Relaxed structures from a DFT study of interstitial O near the interface of amorphous HfO2 on amorphous InGa3Zn2O8

They can include metastable forms and reference structures, such as a clean host or a free molecule. Learned potentials proposed many of the starting structures, and made any amorphous part.

A periodic cell (Ga30Hf40In10O161Zn20), relaxed in r2SCAN:
261
Lattice="11 0 0 0 11 0 0 0 25.96" pbc="T T T"
O 6.259 8.405 0.015
Ga 0.862 4.847 0.178
O 0.641 1.344 0.389
Ga 1.808 9.367 0.554
O 4.515 5.742 0.739
O 4.293 10.983 0.669
O 10.278 5.84 0.943
O 0.472 8.112 0.857
O 3.436 8.453 0.915
Zn 4.778 1.884 0.979
In 9.754 2.431 1.096
O 7.705 9.959 1.311
Zn 7.293 0.843 1.713
O 1.831 5.514 1.665
O 7.18 5.848 1.706
Zn 7.074 7.964 1.778
In 9.8 9.793 1.813
O 1.071 10.381 1.95
Ga 1.422 1.295 2.138
O 6.225 2.611 2.133
Zn 5.708 4.567 2.075
Ga 4.511 9.764 2.097
O 3.175 2.03 2.186
Ga 0.513 6.775 2.265
O 9.012 7.769 2.339
O 0.609 3.035 2.397
O 9.357 0.845 2.465
Ga 8.895 5.607 2.528
In 3.476 6.759 2.462
O 8.912 3.718 2.552
Zn 2.633 3.846 2.704
O 5.238 8.065 2.869
O 5.787 0.045 3.002
O 1.722 7.843 3.162
O 4.246 4.895 3.385
O 3.363 10.152 3.492
Zn 7.559 2.86 3.605
O 10.595 5.796 3.557
Zn 4.067 1.003 3.7
Ga 1.522 9.651 3.733
Ga 0.177 4.071 3.901
O 10.332 9.622 3.971
O 1.192 0.748 4.077
O 8.18 6.036 4.296
In 10.101 0.781 4.494
In 9.072 7.937 4.485
Ga 6.753 10.629 4.492
O 1.913 4.276 4.58
Ga 5.467 7.845 4.726
O 7.109 8.861 4.705
O 8.034 0.956 4.931
O 3.494 6.897 4.89
O 10.266 2.945 5.037
O 6.612 3.548 5.077
Ga 3.485 5.045 5.184
O 3.708 1.93 5.288
Ga 7.239 5.163 5.566
O 1.657 9.321 5.604
O 5.891 6.386 5.731
O 5.914 0.205 6.031
In 1.925 1.194 6.029
Ga 2.793 8.026 6.143
Zn 5.085 2.893 6.153
O 9.774 7.88 6.436
O 4.613 8.664 6.385
O 10.819 0.29 6.548
Zn 0.041 9.293 6.68
Ga 7.502 1.13 6.762
Ga 10.477 3.369 6.811
O 4.068 4.487 6.873
Ga 4.771 10.352 7.148
O 10.578 5.132 7.235
O 1.078 2.597 7.342
O 7.96 5.167 7.291
Zn 5.689 7.176 7.44
O 3.062 10.986 7.42
O 9.109 2.278 7.549
O 6.354 2.354 7.545
Ga 9.153 6.595 7.599
O 2.091 7.412 7.726
O 8.305 10.744 7.798
Ga 9.946 0.604 8.198
Zn 0.969 5.854 8.235
O 7.441 7.642 8.186
In 7.747 3.58 8.726
O 0.446 9.79 8.652
O 5.734 10.44 8.722
Ga 4.22 4.607 8.811
O 4.595 6.596 8.923
Ga 7.492 9.385 8.859
Ga 2.236 10.289 8.92
Zn 1.801 2.574 9.045
Zn 5.472 1.531 9.106
O 3.832 2.78 9.218
O 10.272 6.894 9.162
Ga 2.886 7.335 9.471
O 6.019 4.525 9.644
O 2.39 5.413 9.581
O 3.507 9.13 9.607
O 2.059 0.721 10.012
O 9.985 0.964 10.022
O 7.215 1.923 10.009
Ga 10.77 8.671 10.005
O 8.994 9.279 10.099
In 6.364 6.537 10.242
O 9.101 4.102 10.258
O 6.488 8.747 10.462
Ga 9.634 5.823 10.596
O 1.377 7.816 10.616
Ga 4.942 9.763 10.675
O 1.209 3.084 10.789
O 4.972 0.685 10.873
Ga 8.388 0.868 10.99
O 8.22 6.792 11.135
Zn 0.577 0.447 11.187
In 3.289 2.046 11.322
Ga 1.845 4.78 11.423
Zn 6.689 3.002 11.599
O 3.573 4.084 11.683
O 0.012 5.309 11.688
Ga 8.03 8.722 11.673
O 5.079 6.723 11.88
O 0.093 9.595 11.859
In 10.152 3.164 11.977
O 5.364 1.412 12.139
O 7.808 10.592 12.17
O 4.601 9.424 12.418
O 8.262 2.081 12.451
Ga 1.126 8.036 12.513
Ga 4.724 5.118 12.583
O 10.845 1.308 12.773
O 2.127 6.323 12.85
O 2.603 0.843 12.863
O 6.25 4.183 12.978
Zn 5.725 8.068 13.227
O 1.288 3.694 13.338
O 10.591 7.381 13.408
O 7.63 8.155 13.357
Zn 10.239 10.423 13.408
Zn 3.438 10.227 13.615
O 9.693 4.199 13.802
Hf 0.257 5.495 13.871
Hf 7.274 0.819 14.005
Hf 1.414 1.889 14.102
O 2.095 8.635 14.061
O 4.313 5.26 14.427
Zn 8.905 7.36 14.563
O 5.63 2.059 14.737
Hf 3.16 6.933 14.731
O 8.813 10.708 14.684
Hf 5.799 4.045 15.044
O 4.902 7.956 14.974
O 0.465 10.861 15.031
O 6.052 10.625 15.246
O 8.316 2.152 15.299
O 1.655 5.66 15.387
O 2.869 2.344 15.504
O 3.259 10.564 15.513
O 7.378 5.087 15.597
O 10.074 5.933 15.618
O 0.162 2.305 15.681
Hf 9.173 4.029 15.815
Hf 9.811 0.858 16.064
Hf 4.54 0.99 16.118
Hf 1.516 9.502 16.131
O 7.921 7.894 16.161
Hf 6.137 8.884 16.428
O 2.656 7.699 16.604
O 10.958 8.126 16.691
O 5.407 3.986 17.023
Hf 1.761 3.009 17.138
O 10.953 4.15 17.098
Hf 0.673 6.237 17.087
O 10.078 10.403 17.464
O 5.906 1.226 17.603
O 5.455 7.209 17.553
O 8.435 4.293 17.719
Hf 9.107 8.512 17.736
Hf 6.849 5.647 17.787
O 3.459 1.922 17.898
O 9.453 1.859 17.856
O 4.9 9.741 17.907
O 7.462 9.726 17.889
O 2.104 10.131 17.874
O 2.18 4.827 18.022
Hf 3.66 8.097 18.426
O 0.984 1.778 18.521
O 8.226 6.867 18.687
Hf 5.252 2.872 18.782
Hf 10.023 3.665 18.913
O 10.739 5.785 18.92
O 1.633 7.526 18.981
Hf 10.054 0.443 19.214
Hf 6.388 10.97 19.21
Hf 2.652 0.515 19.308
O 6.066 4.793 19.413
O 10.12 8.462 19.536
O 3.82 6.482 19.676
O 6.891 2.114 19.782
Hf 1.765 5.628 19.919
O 4.604 0.944 19.985
O 3.226 9.444 20.079
O 8.349 10.825 20.106
O 0.746 10.813 20.175
O 0.714 3.903 20.323
O 8.838 4.551 20.284
O 9.835 2.095 20.441
O 4.178 3.459 20.428
Hf 9.449 6.525 20.45
Hf 0.948 8.791 20.508
O 6.119 9.762 20.915
O 2.344 1.621 21.116
Hf 4.733 5.342 21.168
Hf 7.584 3.269 21.276
O 0.394 6.809 21.273
O 8.036 7.704 21.317
Hf 0.533 2.284 21.521
O 2.646 5.599 21.743
Hf 8.081 9.649 21.795
Hf 4.352 9.058 21.856
O 10.251 9.47 21.931
Hf 4.196 2.02 21.987
O 6.626 4.919 21.98
O 5.277 7.196 22.015
O 2.272 8.452 22.142
O 6.212 2.147 22.499
O 9.126 5.747 22.5
O 4.217 10.972 22.518
O 8.697 2.809 22.912
O 4.231 3.979 22.896
Hf 7.221 6.696 22.952
O 0.474 3.469 23.118
Hf 1.624 6.774 23.071
O 0.419 0.933 23.228
O 7.155 8.734 23.473
O 8.651 10.773 23.481
Hf 10.643 10.154 23.734
Hf 9.664 4.364 23.843
O 3.166 1.721 24.015
O 0.333 8.215 23.978
O 4.26 8.929 24.012
Hf 7.103 2.21 24.398
O 3.088 6.361 24.409
O 0.298 5.793 24.503
O 5.779 5.971 24.464
Hf 3.927 10.868 24.556
O 6.069 0.322 24.692
Hf 1.27 2.172 24.662
Hf 4.136 4.483 24.779
O 8.431 6.673 24.76
O 8.018 3.965 25.011
O 1.926 10.312 24.96
Hf 7.486 9.952 25.14
O 5.422 3.009 25.398
Hf 10.182 7.359 25.392
Hf 4.616 7.46 25.355
O 10.664 3.496 25.518
O 2.323 3.822 25.466
O 9.59 9.428 25.491
Zn 7.202 5.503 25.801
O 8.209 1.313 25.888

A periodic cell (Ga30Hf40In10O161Zn20), relaxed in r2SCAN:
261
Lattice="11 0 0 0 11 0 0 0 25.96" pbc="T T T"
O 6.283 8.383 0.012
Ga 0.863 4.837 0.203
O 0.609 1.315 0.37
Ga 1.808 9.347 0.561
O 4.512 5.731 0.743
O 4.287 10.977 0.664
O 0.509 8.065 0.837
O 3.443 8.447 0.918
Zn 4.772 1.882 0.971
O 10.269 5.829 0.958
In 9.724 2.432 1.084
O 7.697 9.954 1.323
Zn 7.28 0.842 1.719
O 1.824 5.508 1.69
O 7.172 5.851 1.708
Zn 7.073 7.963 1.785
In 9.786 9.808 1.827
O 1.04 10.365 1.948
Ga 1.395 1.29 2.112
O 3.148 2.017 2.143
O 6.22 2.607 2.143
Zn 5.702 4.56 2.079
Ga 4.495 9.762 2.094
Ga 0.506 6.781 2.279
O 9.022 7.777 2.336
O 0.585 3.037 2.361
O 9.333 0.859 2.474
Ga 8.89 5.615 2.524
In 3.465 6.748 2.472
O 8.91 3.726 2.559
Zn 2.616 3.82 2.691
O 5.223 8.07 2.859
O 5.772 0.046 2.976
O 1.712 7.867 3.157
O 4.222 4.858 3.367
O 3.349 10.182 3.486
Zn 7.558 2.867 3.622
O 10.587 5.805 3.569
Zn 4.083 1.027 3.669
Ga 1.516 9.676 3.74
Ga 0.129 4.063 3.863
O 10.294 9.644 3.993
O 1.167 0.783 4.053
O 8.161 6.051 4.282
In 10.069 0.793 4.507
In 9.04 7.95 4.487
Ga 6.723 10.652 4.48
O 1.864 4.197 4.582
Ga 5.442 7.883 4.71
O 7.088 8.889 4.695
O 3.45 6.838 4.84
O 7.997 0.971 4.942
O 10.212 2.963 5.022
O 6.629 3.562 5.103
O 3.727 2.109 5.154
Ga 3.444 4.991 5.153
Ga 7.208 5.203 5.556
O 1.602 9.296 5.589
O 5.882 6.443 5.723
In 1.921 1.471 5.915
O 5.828 0.243 5.978
Ga 2.712 7.963 6.069
Zn 5.093 2.923 6.171
O 4.521 8.683 6.29
O 10.793 0.369 6.536
O 9.697 7.914 6.453
Zn 10.962 9.354 6.607
Ga 7.429 1.106 6.768
Ga 10.378 3.403 6.794
O 4.065 4.528 6.844
Ga 4.646 10.372 7.075
O 2.993 0.192 7.272
O 1.032 2.74 7.299
O 10.469 5.148 7.29
O 7.904 5.199 7.286
Zn 5.618 7.245 7.413
O 6.302 2.326 7.582
O 9.055 2.312 7.579
Ga 9.097 6.626 7.625
O 1.983 7.304 7.61
O 8.285 10.756 7.784
Ga 9.915 0.608 8.203
O 7.381 7.643 8.225
Zn 0.906 5.802 8.254
O 0.3 9.862 8.604
O 5.742 10.355 8.561
In 7.674 3.62 8.693
Ga 2.093 10.438 8.712
Ga 4.174 4.683 8.779
Ga 7.444 9.408 8.843
O 4.521 6.688 8.903
Zn 1.741 2.682 9.009
O 3.746 2.876 9.133
O 3.402 9.214 9.082
Zn 5.438 1.601 9.178
O 10.189 6.92 9.209
Ga 2.8 7.429 9.328
O 5.978 4.643 9.57
O 2.356 5.454 9.567
O 1.912 0.786 9.913
O 9.902 1.024 10.036
Ga 10.711 8.711 9.997
O 7.15 2.072 10.114
O 8.929 9.351 10.126
In 6.31 6.653 10.191
Ga 4.786 9.875 10.313
O 8.857 4.181 10.455
O 1.371 7.889 10.519
O 6.386 8.849 10.471
O 4.793 0.66 10.699
Ga 9.551 5.896 10.681
O 1.144 3.15 10.771
Ga 8.3 0.942 11.005
Zn 0.489 0.463 11.137
In 3.303 1.983 11.168
O 8.139 6.886 11.178
Ga 1.865 4.835 11.394
Zn 7.264 3.487 11.593
O 3.558 4.027 11.65
O 10.992 5.357 11.67
Ga 7.921 8.84 11.678
O 3.735 9.092 11.661
O 0.124 9.621 11.819
In 10.302 3.147 12.026
O 5.191 6.655 11.952
O 7.683 10.703 12.212
Ga 1.278 8.103 12.434
O 8.402 2.102 12.501
Ga 4.744 5.03 12.533
O 4.78 9.462 12.684
O 0.062 1.305 12.848
O 2.151 6.358 12.781
O 2.888 0.985 12.945
O 6.225 4.067 13.009
O 1.329 3.786 13.326
Zn 5.833 7.897 13.312
O 10.696 7.49 13.407
O 7.694 8.274 13.392
Zn 10.425 10.382 13.465
Zn 3.429 10.279 13.711
O 9.735 4.23 13.787
Hf 0.267 5.582 13.842
Hf 7.447 0.8 14.089
Hf 1.647 2.027 14.091
O 2.192 8.65 14.06
O 4.278 5.227 14.367
Zn 9.036 7.548 14.559
O 5.78 2.007 14.741
Hf 3.209 6.939 14.713
O 8.949 10.677 14.724
O 4.982 7.875 15.039
Hf 5.691 3.994 15.074
O 0.512 10.7 15.073
O 8.539 2.144 15.321
O 1.67 5.712 15.342
O 6.149 10.598 15.293
O 3.13 2.516 15.498
O 7.29 5.054 15.593
O 10.078 5.979 15.592
O 3.287 10.62 15.605
O 0.529 2.109 15.776
Hf 9.111 4.124 15.771
Hf 9.987 0.837 16.099
Hf 4.648 0.979 16.146
O 7.99 7.914 16.158
Hf 1.583 9.444 16.193
Hf 6.196 8.861 16.466
O 2.737 7.674 16.615
O 0.011 8.094 16.734
O 10.966 4.099 17.005
O 5.409 3.937 17.068
Hf 0.69 6.185 17.071
Hf 1.872 2.98 17.162
O 10.114 10.378 17.511
O 5.985 1.2 17.641
O 5.509 7.185 17.606
O 8.456 4.269 17.702
Hf 6.852 5.608 17.826
Hf 9.153 8.486 17.764
O 3.517 1.85 17.898
O 9.553 1.825 17.878
O 4.947 9.719 17.942
O 2.135 10.079 17.942
O 2.187 4.826 18.005
O 7.501 9.677 17.95
Hf 3.704 8.073 18.457
O 1.071 1.794 18.587
O 8.252 6.832 18.687
Hf 5.293 2.827 18.83
Hf 10.072 3.641 18.878
O 10.763 5.753 18.894
O 1.675 7.51 19.005
Hf 6.422 10.93 19.249
Hf 10.079 0.417 19.263
Hf 2.681 0.496 19.339
O 6.099 4.747 19.45
O 10.15 8.428 19.564
O 3.849 6.432 19.682
O 6.934 2.083 19.817
Hf 1.794 5.619 19.927
O 4.639 0.93 20.011
O 3.274 9.411 20.114
O 8.376 10.804 20.143
O 0.777 10.788 20.2
O 0.736 3.903 20.325
O 8.868 4.516 20.251
O 4.182 3.436 20.44
Hf 9.474 6.489 20.447
O 9.86 2.087 20.46
Hf 0.981 8.768 20.524
O 6.15 9.741 20.958
O 2.367 1.601 21.149
Hf 4.748 5.311 21.195
Hf 7.635 3.255 21.288
O 0.418 6.779 21.273
O 8.066 7.677 21.324
Hf 0.56 2.294 21.53
O 2.665 5.583 21.756
Hf 8.118 9.62 21.824
Hf 4.378 9.037 21.881
Hf 4.215 2.002 22.012
O 6.648 4.891 21.998
O 5.302 7.171 22.024
O 10.276 9.463 21.95
O 2.287 8.43 22.166
O 6.232 2.134 22.506
O 9.147 5.702 22.468
O 4.226 10.957 22.532
O 8.709 2.803 22.947
O 4.245 3.964 22.911
Hf 7.245 6.667 22.948
O 0.478 3.474 23.131
Hf 1.631 6.751 23.084
O 0.431 0.93 23.233
O 7.206 8.698 23.501
O 8.673 10.759 23.503
Hf 10.669 10.147 23.755
Hf 9.657 4.375 23.878
O 3.17 1.71 24.034
O 0.328 8.194 23.978
O 4.278 8.914 24.027
Hf 7.107 2.191 24.402
O 3.104 6.35 24.413
O 0.314 5.782 24.525
O 5.794 5.953 24.473
Hf 3.92 10.852 24.565
O 6.069 0.305 24.691
Hf 1.266 2.174 24.666
O 8.477 6.561 24.734
Hf 4.138 4.473 24.795
O 1.917 10.283 24.96
O 8.032 3.918 25.068
Hf 7.495 9.952 25.155
O 5.428 2.998 25.404
Hf 10.187 7.348 25.401
Hf 4.633 7.445 25.366
O 10.673 3.49 25.529
O 2.328 3.815 25.487
O 9.599 9.406 25.514
Zn 7.199 5.472 25.811
O 8.205 1.271 25.89

A periodic cell (Ga30Hf40In10O161Zn20, charge -1, net moment 1 μB), relaxed in r2SCAN:
261
Lattice="11 0 0 0 11 0 0 0 25.96" pbc="T T T"
O 6.266 8.391 0.01
Ga 0.822 4.86 0.197
O 0.564 1.322 0.369
Ga 1.789 9.361 0.558
O 4.263 10.97 0.647
O 4.493 5.747 0.707
O 0.545 8.031 0.812
O 3.422 8.452 0.908
Zn 4.72 1.88 0.958
O 10.246 5.857 0.95
In 9.704 2.414 1.102
O 7.681 9.955 1.332
O 1.814 5.51 1.67
O 7.163 5.887 1.715
Zn 7.254 0.842 1.759
Zn 7.056 7.991 1.808
In 9.745 9.846 1.884
O 0.976 10.36 1.935
Zn 5.685 4.571 1.986
Ga 1.355 1.282 2.136
O 3.108 1.997 2.123
O 6.198 2.612 2.082
Ga 4.466 9.758 2.09
Ga 0.521 6.79 2.285
O 0.548 3.028 2.366
O 9.021 7.794 2.361
O 8.901 3.773 2.504
Ga 8.901 5.662 2.524
In 3.463 6.715 2.473
O 9.245 0.893 2.572
Zn 2.586 3.807 2.652
O 5.206 8.056 2.833
O 5.758 0.037 2.968
O 1.718 7.869 3.187
O 4.247 4.768 3.292
O 3.297 10.212 3.439
Zn 7.491 3.031 3.506
O 10.601 5.8 3.552
Zn 4.067 1.023 3.69
Ga 1.465 9.697 3.752
Ga 0.125 4.055 3.883
O 10.321 9.641 4.01
O 1.132 0.778 4.07
O 8.214 6.025 4.317
O 1.872 4.24 4.522
In 9.06 7.955 4.536
Ga 6.638 10.572 4.504
In 10.021 0.778 4.636
O 3.558 6.712 4.747
Ga 5.471 7.743 4.674
O 7.071 8.805 4.654
O 10.2 2.949 5.044
O 3.727 2.238 5.084
O 6.718 3.499 5.112
Ga 3.542 4.805 5.113
O 8.023 0.567 5.254
Ga 7.318 5.125 5.62
O 1.656 9.287 5.586
O 5.984 6.361 5.744
O 5.563 0.166 5.888
In 1.991 1.419 5.941
Ga 2.758 7.893 5.894
Zn 5.244 2.697 6.161
O 4.562 8.563 6.216
O 9.725 7.968 6.505
O 10.962 0.417 6.621
Zn 0.082 9.363 6.733
Ga 10.531 3.426 6.794
O 4.23 4.389 6.793
Ga 7.203 0.483 6.995
O 10.646 5.229 7.016
O 1.255 2.891 7.23
Ga 4.592 10.152 7.222
O 3.086 0.281 7.338
O 8.055 5.111 7.338
O 2.118 7.173 7.431
Zn 5.8 7.301 7.366
O 6.492 2.126 7.584
Ga 9.293 6.533 7.586
O 9.438 2.436 7.881
O 8.609 10.639 7.96
Zn 1.082 5.674 8.103
O 6.193 10.295 8.201
Ga 10.086 0.691 8.303
O 7.476 7.547 8.368
In 7.801 3.442 8.736
Ga 4.289 4.608 8.693
O 0.55 9.789 8.657
O 4.704 6.592 8.807
O 3.645 9.213 8.774
Ga 2.314 10.481 8.837
Zn 1.754 2.678 9.013
Ga 3.041 7.442 9.037
Ga 7.711 9.307 8.979
Zn 5.531 1.494 9.141
O 3.841 2.83 9.145
O 10.368 6.748 9.176
O 2.492 5.381 9.404
O 6.1 4.505 9.568
O 1.908 0.854 9.979
Ga 0.035 8.573 10.011
In 6.435 6.56 10.125
O 10.048 0.916 10.172
O 7.238 1.793 10.203
O 9.22 9.026 10.19
O 4.546 0.431 10.319
O 1.812 7.879 10.355
O 8.916 4.074 10.573
Ga 9.609 5.807 10.63
O 0.99 3.328 10.656
O 6.642 8.997 10.655
In 3.42 2.017 11.105
Ga 8.5 0.755 11.171
Ga 1.84 4.926 11.198
O 8.179 6.722 11.249
Zn 0.582 0.359 11.292
Ga 5.265 10.095 11.272
Zn 7.234 3.303 11.63
O 3.459 4.091 11.633
O 0.135 5.692 11.619
O 5.173 6.679 11.787
Ga 8.232 8.587 11.806
O 0.573 9.452 11.797
In 10.33 3.109 12.072
Ga 2.154 8.39 12.197
O 3.911 9.189 12.263
O 8.667 10.366 12.423
Ga 4.694 5.077 12.466
O 8.336 1.954 12.602
O 2.231 6.561 12.8
O 5.921 10.934 12.791
O 0.233 1.387 12.872
O 6.087 3.987 12.937
O 3.135 1.224 12.958
Zn 5.595 7.879 13.226
O 1.233 3.929 13.351
O 10.118 7.682 13.392
Zn 10.364 9.743 13.411
O 7.454 8.139 13.456
O 9.689 4.425 13.635
Hf 0.217 5.8 13.711
Zn 4.062 10.571 13.738
Hf 7.261 0.736 14.111
Hf 1.744 2.163 14.055
O 2.05 8.639 14.209
O 4.28 5.368 14.293
Zn 8.706 7.39 14.668
Hf 3.12 6.996 14.773
O 5.79 2.058 14.877
Hf 5.588 4.039 15.049
O 4.861 8.06 14.963
O 0.101 10.479 15.016
O 8.621 2.26 15.242
O 8.463 10.656 15.191
O 1.542 5.788 15.286
O 5.742 10.623 15.413
O 3.035 10.925 15.405
O 3.181 2.779 15.523
O 7.215 5.106 15.451
O 9.986 6.104 15.509
Hf 9.043 4.176 15.652
O 0.651 1.935 15.764
Hf 1.529 9.553 16.043
Hf 9.854 0.822 16.059
Hf 4.513 1.119 16.201
O 7.808 7.785 16.279
Hf 6.08 8.937 16.523
O 2.589 7.709 16.659
O 10.91 8.164 16.756
O 10.886 4.128 16.867
Hf 0.628 6.289 17.037
Hf 1.785 3.034 17.142
O 5.394 4.021 17.051
O 5.344 7.241 17.537
O 8.396 4.385 17.589
O 10.034 10.438 17.583
O 5.894 1.264 17.679
Hf 6.79 5.726 17.762
Hf 9.104 8.557 17.788
O 2.159 10.171 17.849
O 3.427 1.942 17.92
O 9.471 1.888 17.861
O 7.418 9.728 17.948
O 2.08 4.902 17.984
O 4.877 9.756 18.029
Hf 3.567 8.162 18.462
O 0.975 1.888 18.621
O 8.147 6.906 18.729
Hf 5.253 2.928 18.826
Hf 9.977 3.707 18.798
O 10.666 5.805 18.821
O 1.562 7.591 19.027
Hf 2.594 0.539 19.326
Hf 10.005 0.519 19.266
Hf 6.346 10.989 19.268
O 5.986 4.889 19.386
O 10.053 8.457 19.582
O 3.749 6.53 19.689
O 6.87 2.171 19.833
Hf 1.707 5.69 19.911
O 4.566 0.979 20.023
O 3.158 9.489 20.133
O 8.751 4.558 20.151
O 0.707 10.833 20.166
O 8.308 10.863 20.157
O 0.625 3.993 20.307
O 4.133 3.492 20.425
Hf 9.393 6.505 20.418
O 9.755 2.186 20.484
Hf 0.884 8.824 20.561
O 6.096 9.778 20.978
O 2.298 1.675 21.155
Hf 4.694 5.367 21.155
Hf 7.644 3.277 21.316
O 0.338 6.808 21.268
O 8.035 7.708 21.346
Hf 0.495 2.391 21.517
O 2.596 5.603 21.733
Hf 8.069 9.652 21.831
Hf 4.308 9.072 21.874
Hf 4.168 2.04 21.99
O 6.593 4.915 21.95
O 5.257 7.209 22.017
O 10.24 9.511 21.953
O 2.227 8.447 22.171
O 9.069 5.645 22.412
O 6.195 2.169 22.514
O 4.165 10.991 22.522
O 4.2 4.002 22.889
Hf 7.198 6.674 22.931
O 8.671 2.817 23.003
O 0.427 3.524 23.137
Hf 1.579 6.759 23.075
O 0.378 0.969 23.224
O 7.196 8.706 23.519
O 8.638 10.779 23.513
Hf 10.635 10.184 23.768
Hf 9.588 4.428 23.922
O 3.122 1.738 24.035
O 0.275 8.217 23.965
O 4.245 8.945 24.012
Hf 7.067 2.204 24.416
O 3.072 6.38 24.391
O 0.273 5.808 24.521
O 5.771 5.98 24.456
Hf 3.88 10.886 24.558
O 6.035 0.316 24.682
Hf 1.212 2.2 24.66
O 8.491 6.516 24.689
Hf 4.095 4.494 24.773
O 1.879 10.301 24.954
O 7.967 3.934 25.101
Hf 7.467 9.973 25.168
O 5.368 3.011 25.393
Hf 10.162 7.386 25.413
Hf 4.605 7.475 25.35
O 10.629 3.506 25.538
O 2.284 3.844 25.466
O 9.579 9.427 25.533
Zn 7.169 5.523 25.812
O 8.172 1.266 25.906
